Calculated properties

- CH₃Cl* → CH₃* + Cl* on Al/Cu-terminated η2-CuAl(001) (axes b < c < a): rev-vdW-DF2 breaking C-Cl bond distance at the TS 2.34 Å, rigid-slab imaginary frequency at the first-order saddle point, given as a positive number 301 cm⁻¹, net QTAIM charge on the adsorbate in the transition state -0.62 e, zero-point energy correction to the forward activation energy -0.10 eV